the Sr₄Ca₃Sn₃N₂(021) surface (space group Cmmm, orthorhombic) (terminated by a half-occupied layer of Sn, with Sr beneath) was studied in r2SCAN, where its surface energy equals 0.8 J/m2.
Within r2SCAN+rVV10 with HSE06 band edges, a Sb-on-Ge substitution (SbGe) in Ag₂CdGeTeSe₃ (space group Cm, monoclinic) is found to have a unpaired electrons (charge +1) of 0.00 and a unpaired electrons (charge 0) of 1.
Within HSE06, a Ga–Si defect pair (GaAl–SiAl) in AlN is found to have a transition level above valence band (+1/-1) of 5.42 eV and a transition level below conduction band (+1/-1) of 0.18 eV.
perovskite LaTiO₃ (space group Pnma, orthorhombic) was studied in r2SCAN+U, where its nearest neighbours (Ti–O) equals 2.01 Å and its nearest neighbours (La–O) equals 2.40 Å.
the La₆P₂Te₃S(001) surface (space group C2/m, monoclinic) (S-terminated, with La beneath) was studied in r2SCAN+rVV10, where its work function equals 3.5 eV.
the SmPdAl(100) surface (space group Pnma, orthorhombic) (Sm-terminated, with Al beneath) was studied in r2SCAN, where its work function equals 2.8 eV.
Within HSE06, a native Pr interstitial (Prᵢ) in Pr₂(HPO₃)₃·H₂O (space group P2₁/c, monoclinic) (remark: 4f levels left out) is found to have a transition level above valence band (0/-1) of 5.16 eV, a transition level below conduction band (0/-1) of 2.27 eV, a transition level above valence band (-1/-2) of 5.71 eV, a transition level below conduction band (-1/-2) of 1.71 eV, a transition level above valence band (-2/-3) of 5.74 eV and a transition level below conduction band (-2/-3) of 1.69 eV.
Within HSE06, the (001) surface of Mg6Ge2Si (space group Immm) (ending in Mg2Ge over Mg2Si, from the bulk band edges) is found to have an ionization energy of 4.1 eV.
Zr on Lu's site in LuNbO4 (space group P2/c) (in the growth that favours it most) was studied in r2SCAN with HSE06 band edges (remark: further charges may be stable), where its formation energy with Fermi level at valence band top (charge +1) equals -3.73 eV and its formation energy with Fermi level at valence band top (charge 0) equals 0.35 eV.
A neutral missing Ir atom (VIr) in CaIrO₄ (space group P2₁, monoclinic) (Ir-rich) was studied in r2SCAN, where its unrelaxed formation energy equals 10.49 eV and its change of net moment equals 1.5 μB.
Within r2SCAN with HSE06 band edges, a Eu-on-Li substitution (EuLi) in Li₂HfF₆ (space group P3̄1m, trigonal) is found to have a transition level above valence band (+2/+1) of 4.97 eV, a transition level below conduction band (+2/+1) of 4.93 eV, a transition level above valence band (+1/0) of 8.75 eV, a transition level below conduction band (+1/0) of 1.15 eV, a transition level above valence band (0/-1) of 9.21 eV and a transition level below conduction band (0/-1) of 0.69 eV.
Within r2SCAN, Ba2CuGe2O7 (space group P-421m) is found to have a nearest neighbours (Ge–O) of 1.72 Å, a nearest neighbours (Cu–O) of 1.94 Å and a nearest neighbours (Ba–O) of 2.67 Å.
Within r2SCAN+rVV10, USbTe (space group P4/nmm, tetragonal) is found to have a nearest neighbours (Sb–Sb) of 3.05 Å and a nearest neighbours (U–Te) of 3.20 Å.
A F-on-Te substitution (FTe) in ordered Mg₀.₂₅Cd₀.₇₅Te (space group Amm2, orthorhombic) (site 2b at 0.5 0 0.12, in the growth that favours it most) was studied in r2SCAN+rVV10 with HSE06 band edges, where its formation energy with Fermi level at valence band top (charge +1) equals 0.64 eV and its formation energy with Fermi level at valence band top (charge -1) equals 3.23 eV.
Within HSE06, an O-on-F substitution (OF) in BaSrCu₂Se₂F₂ (space group P4mm, tetragonal) is found to have a transition level above valence band (0/-1) of 0.10 eV and a transition level below conduction band (0/-1) of 2.43 eV.
Thulium replacing germanium in Cs$_2$RbGe$_2$Br$_7$ (space group C2/m) was studied in HSE06 (remark: 4f levels left out), where its transition level above valence band (+1/0) equals 1.77 eV and its transition level below conduction band (+1/0) equals 0.00 eV.